{"formula": "reaction Ni(tmeda)Cl2* → Ni(tmeda)Cl* + Cl* on Al-terminated Ni2Al3(10-11)", "case": "tmeda: tetramethylethylenediamine", "xc": "r2SCAN+rVV10//rev-vdW-DF2", "remark": "this method puts whole depositions too far uphill; may be bound too weakly, as this method favours another spin", "reaction energy (each species adsorbed separately) [eV]": -0.63}
{"formula": "first saddle point for aqueous HF/HCl cleavage of the Si-N bond of Si(NH₂)F₂-NHSiH₃, a cluster model of SiN_x, with HF as the etchant", "case": "3 further explicit waters, etchant at 1 mol/L, its parts already together, associative path; at this point: Si-F forms", "xc": "ωB97M-V/SMD//B3LYP-D4", "Si-N Wiberg bond order (bond to the leaving group)": 0.89, "intrinsic atomic orbital charge on the central Si [e]": 2.02, "intrinsic atomic orbital charge on the leaving N [e]": -1.21}